- Zn on Sn's site in free-standing monolayer SnO: rev-vdW-DF2 (remark: such values missed their lab check) (0/−1) defect level above the top of the valence band 2.75 eV, (0/−1) defect level below the bottom of the conduction band 0.30 eV, vacuum-referenced (0/-1) charge transition level -2.83 eV
- alpha-Al<sub>2</sub>O<sub>3</sub>, interstitial cobalt (Co<sub>i</sub>), global-minimum configuration found for each charge state: DFT-HSE06 (remark: not checked against measurements) (+3/+2) defect level above the top of the valence band 2.06 eV, pressure coefficient of the (+3/+2) transition level relative to the valence band maximum -2 meV/GPa, pressure coefficient of the (+3/+2) transition level relative to the conduction band, as depth below the CBM 53 meV/GPa
- W-substitutional Se in freestanding ML 2H-WSe<sub>2</sub>: r2SCAN+rVV10 (remark: an unsure charge correction; such values missed their lab check) (−1/−2) defect level above the top of the valence band 2.25 eV, (−1/−2) defect level below the bottom of the conduction band -0.54 eV, vacuum-referenced (-1/-2) charge transition level -3.10 eV
- zinc-blende CdS, interstitial arsenic (As<sub>i</sub>): DD-RSH-CAM (remark: a lower state may be missing; the guest may have taken a host atom's site; this method missed its lab check) (+3/+1) defect level above the top of the valence band 1.13 eV, (+3/+1) defect level below the bottom of the conduction band 1.55 eV, (0/−1) defect level above the top of the valence band 2.36 eV, (0/−1) defect level below the bottom of the conduction band 0.32 eV
- monoclinic As<sub>2</sub>Se<sub>3</sub> in P2<sub>1</sub>/c, molybdenum atom occupying an arsenic lattice site (Mo<sub>As</sub>), 4e position, CN = 3 (Se), average neighbour distance 2.43 Å: DFT-HSE06 (remark: a lower state may be missing; less sure for a partly filled d or f shell) (+1/0) defect level above the top of the valence band 0.53 eV, (+1/0) defect level below the bottom of the conduction band 1.53 eV, (0/−1) defect level above the top of the valence band 1.65 eV, (0/−1) defect level below the bottom of the conduction band 0.41 eV
- O interstitial in amorphous In-Ga-Zn-O (In:Ga:Zn = 2:3:1), at a site where it rests at charge 0 as a peroxide ion, with O bonded to Ga at 1.91 Å, In at 2.13 Å, and O bonded to Zn at 2.05 Å, In at 2.25 Å, In at 2.62 Å: DFT-HSE06 (remark: a learned potential made the glass; not checked against measurements, and a related check on crystals missed; one site in one model) (0/−2) defect level above the top of the valence band 1.47 eV
- nitrogen-on-oxygen substitutional defect in amorphous indium-gallium-zinc oxide (In:Ga:Zn molar ratio of 4:1:1), parent site O, CN = 4: Ga (2.07 Å), In (2.18, 2.19, 2.20 Å): DFT-HSE06 (remark: a learned potential made the glass; not checked against measurements, and a related check on crystals missed; one site in one model) (+1/−1) defect level above the top of the valence band 1.74 eV
- alpha-quartz SiO2 in P3221, Cd on Si's site, net spin 4 μB at charge +2 and 3 μB at charge +1, in a metastable form at charge +1: DFT-HSE06 (remark: the same atoms are lower as another defect; the spin is unsure) (+2/+1) defect level above the top of the valence band 0.14 eV, (+2/+1) defect level below the bottom of the conduction band 7.68 eV
- w-AlN, complex formed by a boron atom occupying an aluminum lattice site and interstitial hydrogen (B<sub>Al</sub>–H<sub>i</sub>), global-minimum configuration found for each charge state: DFT-HSE06 (remark: not checked against measurements) (+1/−1) defect level above the top of the valence band 3.93 eV, pressure coefficient of the (+1/-1) transition level relative to the valence band maximum 4 meV/GPa, pressure coefficient of the (+1/-1) transition level relative to the conduction band, as depth below the CBM 39 meV/GPa
- fluorite CaF<sub>2</sub>, silicon atom occupying a fluorine lattice site (Si<sub>F</sub>): DD-RSH-CAM (remark: an unsure finite-size correction; the host's gap may be too wide) (+5/+3) defect level above the top of the valence band 7.75 eV, (+5/+3) defect level below the bottom of the conduction band 5.59 eV
- S-substitutional Ag in freestanding ML 2H-MoS<sub>2</sub>: r2SCAN+rVV10 + spin-orbit coupling (remark: such values missed their lab check) (+1/0) defect level above the top of the valence band 0.59 eV, (+1/0) defect level below the bottom of the conduction band 1.14 eV, vacuum-referenced (+1/0) charge transition level -5.54 eV, (0/−1) defect level above the top of the valence band 1.55 eV, (0/−1) defect level below the bottom of the conduction band 0.18 eV, vacuum-referenced (0/-1) charge transition level -4.58 eV
- C-type Sc<sub>2</sub>O<sub>3</sub>, hydrogen atom occupying an oxygen lattice site (H<sub>O</sub>): G0W0 from r2SCAN + r2SCAN relaxation energies (remark: the host's gap may be too narrow; the carriers probably lie mostly on the host's atoms; not converged with the cell's size; not checked against measurements) (+1/0) defect level above the top of the valence band 5.59 eV
- α-quartz GeO<sub>2</sub> in P3<sub>1</sub>21, iron atom occupying a germanium lattice site (Fe<sub>Ge</sub>): DFT-HSE06 (remark: less sure for a partly filled d or f shell; the host's gap may be too narrow; this method missed its lab check) (+1/0) defect level above the top of the valence band 1.09 eV, (+1/0) defect level below the bottom of the conduction band 4.77 eV, (0/−1) defect level above the top of the valence band 2.45 eV, (0/−1) defect level below the bottom of the conduction band 3.40 eV
- hexagonal La2O3 in P-3m1, interstitial Pt: DFT-HSE06 (remark: a lower state may be missing; spin-orbit coupling matters here, and is left out; less sure for a partly filled d or f shell; r2SCAN misplaces the host's 4f levels; the host's gap may be too narrow; this method missed its lab check) (+4/+2) defect level above the top of the valence band 1.56 eV, (+4/+2) defect level below the bottom of the conduction band 3.72 eV, (+2/0) defect level above the top of the valence band 2.43 eV, (+2/0) defect level below the bottom of the conduction band 2.84 eV
- 4H-SiC in P6<sub>3</sub>mc, silver atom occupying a carbon lattice site (Ag<sub>C</sub>), lattice site of multiplicity 2 and Wyckoff letter b, bonded to 4 Si, bond lengths averaging 1.88 Å: G0W0 from r2SCAN + r2SCAN relaxation energies (remark: less sure for a partly filled d or f shell; a lower state may be missing; the host's gap may be too narrow; not converged with the cell's size; not checked against measurements) (+2/+1) defect level above the top of the valence band 1.77 eV
- BN in F-43m, interstitial F: G0W0 from r2SCAN + r2SCAN relaxation energies (remark: a lower state may be missing; the host's gap may be too narrow; not converged with the cell's size; not checked against measurements) (+1/0) defect level above the top of the valence band 3.29 eV, (0/−1) defect level above the top of the valence band 3.57 eV
- monoclinic HfO<sub>2</sub> in P2<sub>1</sub>/c, barium atom occupying a hafnium lattice site (Ba<sub>Hf</sub>), total spin moment of 0 μB in the 0 charge state and 1 μB in the -1 charge state: HISS (remark: one charge is never the lowest (negative U); this method missed its lab check) (0/−1) defect level above the top of the valence band 2.25 eV, (0/−1) defect level below the bottom of the conduction band 4.33 eV
- diamond-cubic Ge in Fd-3m, vacancy of Ge, net spin 0 μB at charge 0 and 1 μB at charge -1: DFT-r2SCAN (remark: the spin is unsure; depends on the cell's size; this method missed its lab check) (0/−1) defect level above the top of the valence band 0.15 eV, (0/−1) defect level below the bottom of the conduction band 0.30 eV
- zinc-blende SiGe in F-43m, Co on Si's site, an ordered alloy, net spin 1 μB at charge 0 and 2 μB at charge -1: HISS (remark: may be a broken-symmetry spin state; this method missed its lab check) (0/−1) defect level above the top of the valence band 0.40 eV, (0/−1) defect level below the bottom of the conduction band 0.96 eV
- cubic Y<sub>2</sub>O<sub>3</sub> in Ia-3, carbon atom occupying an yttrium lattice site (C<sub>Y</sub>), Wyckoff 24d, CN = 6 (O), d<sub>avg</sub> = 2.28 Å: G0W0 from r2SCAN + r2SCAN relaxation energies (remark: the host's gap may be too narrow; not converged with the cell's size; not checked against measurements) (+1/−1) defect level above the top of the valence band 3.83 eV
- single Bi adatom on a freestanding 1T-HfSe<sub>2</sub> monolayer: dielectric-dependent range-separated hybrid r2SCAN (remark: depends on the cell's size; such values missed their lab check) (0/−1) defect level above the top of the valence band 1.89 eV, (0/−1) defect level below the bottom of the conduction band 0.17 eV, vacuum-referenced (0/-1) charge transition level -4.61 eV
- tetragonal BaTiO<sub>3</sub>, chromium atom occupying a barium lattice site (Cr<sub>Ba</sub>): G0W0 from r2SCAN + r2SCAN relaxation energies (remark: the perfect host is probably unstable at 0 K; less sure for a partly filled d or f shell; the host's gap is unsure; not converged with the cell's size; not checked against measurements) (+4/+3) defect level above the top of the valence band 0.20 eV
- sinoite (Si<sub>2</sub>ON<sub>2</sub>), interstitial platinum (Pt<sub>i</sub>): r2SCAN with HSE06 band edges (remark: a lower state may be missing; spin-orbit coupling matters here, and is left out; less sure for a partly filled d or f shell; a charge may not be stable; an unsure finite-size correction; the carriers may be the host's own; the host's gap may be too narrow) (−2/−4) defect level above the top of the valence band 6.55 eV, (−2/−4) defect level below the bottom of the conduction band 0.07 eV
- zircon (ZrSiO<sub>4</sub>), interstitial sodium (Na<sub>i</sub>): DD-RSH-CAM (remark: a lower state may be missing; the carriers may be the host's own; this method missed its lab check) (+1/0) defect level above the top of the valence band 6.54 eV, (+1/0) defect level below the bottom of the conduction band 1.44 eV